Calculated properties

1. paracostibite CoSbS (010), top layer Sb, then Co, from the bulk band edges: r²SCAN ionization potential 5.23 eV
2. Al5C3N (10-10) (space group P63mc, #186), top layer Al3CN, then Al4C4, from the bulk band edges: HSE ionization potential 4.49 eV
3. TlGdTe2 (0001) (space group R-3m, #166), top layer a half-occupied layer of Tl, then Te, from the bulk band edges: HSE ionization potential 3.47 eV
4. CaMg2As2 (0001) (space group P-3m1, #164), top layer Mg, then As, from the bulk band edges: HSE ionization potential 3.92 eV
5. FeB2 (space group Pnma), (100) surface, ending in 2 B over Fe, from the bulk band edges: r²SCAN ionization potential 5.43 eV
6. Ca3N2 (10-11) (space group R-3c, #167), top layer Ca, then N, Ca and N, from the bulk band edges: HSE ionization potential 3.38 eV
7. Ba2MgHfSe5 (010) (space group Cmc21, #36), top layer a half-occupied layer of Se, then Mg, from the bulk band edges: r2SCAN+rVV10 ionization potential 6.12 eV
8. CaSnIrO6 (0001) (space group P-31c, #163), top layer a half-occupied layer of Ca, then 3 O, from the bulk band edges: r²SCAN ionization potential 4.94 eV
9. cubic ZnIn2S4 (space group Fd-3m), (100) surface, ending in half a plane of Zn over In2S4, from the bulk band edges: r²SCAN ionization potential 6.40 eV
10. Ti2Pt2GaSb (001) (space group I-42d, #122), top layer a half-occupied layer of Pt, then Ti2GaSb, from the bulk band edges: HSE ionization potential 4.86 eV
11. BaSrTi2O6 (001) (space group P4/mmm, #123), top layer TiO2, then SrO, from the bulk band edges: HSE ionization potential 7.24 eV
12. Ca3AlSb3 (100) (space group Pnma, #62), top layer Sb, then Ca, from the bulk band edges: r2SCAN+rVV10 ionization potential 3.66 eV
13. BaCo2V2O8 (110) (space group I41/acd, #142), top layer a half-occupied layer of Ba2Co2, then 2 O, from the bulk band edges: r2SCAN+U ionization potential 5.47 eV
14. MgS (210) (space group F-43m, #216), top layer a half-occupied layer of Mg, then S, from the bulk band edges: HSE ionization potential 7.11 eV
15. γ-MnS (21-30) (space group P63mc, #186), top layer MnS, then MnS, from the bulk band edges: r²SCAN ionization potential 6.12 eV
16. Zn3BeS4 (001) (space group I-42m, #121), top layer a half-occupied layer of Zn, then 2 S, from the bulk band edges: HSE ionization potential 6.18 eV